* the aqueous equilibrium [Pt(C2HO4)(H2O)3]⁺ ⇌ [Pt(C2O4)(H2O)2] + H2O + H⁺, ligand, in any protonation state: oxalate: ωB97M-V/SMD//B3LYP-D4 with 12 explicit outer waters plus a DLPNO-CCSD(T) correction found without them (remark: the same calculation in ωB97M-V/SMD missed its lab check; the method's mean absolute error on like measurements is 1.9 log units) pKa at 25 °C -5.2